First-principles data

| formula | case | functional | remark | net spin moment of the cell at charge +3 [μ_B] | In–O bond length, the shortest bond of the In atom, in charge state +3 [Å] | atomic charge of In in the intrinsic atomic orbital basis, charge state +3 [e] |
|---|---|---|---|---|---|---|
| near-interfacial In_i defect in an a-HfO2/a-InGaZn4O7 stack | 4.4 Å into the amorphous InGaZn4O7 from interface 1, bonded to 5 O at charge +3 | HSE06 hybrid DFT | one site in one model; the defect moves or rebonds away from this site | 0.00 | 2.059 | 1.11 |